MoTiS2Se2 in P3m1, no. 156, neutral Se vacancy (next to 3 Mo), relative to the pure elements, supercell of 24 atoms | DFT (LDA) (remark: doubtful: it includes the strain energy of another functional's geometry) | defect formation energy: 3.42 eV
MoWNb (100) in Fmm2, no. 42, film 7.9 angstroms in thickness | DFT (PBE) | DOS within ~0.2 eV of E_F: 0.998 states/eV per atom
Sn2Hf2S3Se5 in Pm, no. 6, substitutional Te impurity at the Se site (site 2 of 5), substituted fraction x = 1/10 | PET-OMat-S+D3(BJ) (machine-learned potential) | substitution energy: 0.61 eV
C40 tantalum disilicide in P6_422, no. 181, substitutional Ge impurity at the Si site, 16.7% Ge-doped | rSCAN | DOS within ~0.4 eV of E_F: 0.283 states/eV per atom
AlBN2, freestanding sheet | HSE06@PBE | electron affinity χ: 1.68 eV
SnGeSe2 in Pmc2_1, no. 26, freestanding sheet, layer count 3 | rSCAN (remark: doubtful) | electron affinity χ: 4.44 eV
alpha-MoB2 in P6/mmm, (11-20) surface, 10.6 Å film | r2SCAN+rVV10 | electron work function: 5.37 eV
NiCoSi4 in R-3m, no. 166, substitutional Ge impurity at the Si site (4-fold site), substituted fraction x = 1/16 | DFT (PBEsol) | DOS within ~0.4 eV of E_F: 0.202 states/eV per atom
InRbBr4 (010) in P2_1/c, no. 14, film 7.2 angstroms in thickness | DFT (r2SCAN) | ionization energy: 6.83 eV
SnTiSrBaO6 in Pmm2, no. 25 | DFT (PBE) (remark: doubtful) | m_h* (harmonic average over directions): 1.082 mₑ
B1 sodium bromide | DFT (PBEsol) | bulk modulus B: 22 GPa [experiment: bulk modulus 20.7 GPa (adiabatic)]
CuPt-ordered Ga2PAs in R3m, neutral P vacancy, 28-atom cell, from the pure elements | revPBE (remark: doubtful: it includes the strain energy of another functional's geometry) | defect formation energy: 1.98 eV
PtTe in R-3m, no. 166, neutral Pt self-interstitial, Te-rich limit, 28-atom supercell | DFT (PBE) (remark: doubtful: it includes the strain energy of another functional's geometry) | defect formation energy: 1.73 eV
Sn2AuCu2Mn3 in Pm, no. 6 | DFT (PBE) | mean atomic volume: 15.8 Å3/atom
InGaAlP3 in Imm2, (010) surface, 4.0 Å film | DFT (PBEsol) | surface energy per unit area: 0.68 J/m²
AlSe in C2/m, sheet, 4 layers | optB88-vdW | electron affinity χ: 3.54 eV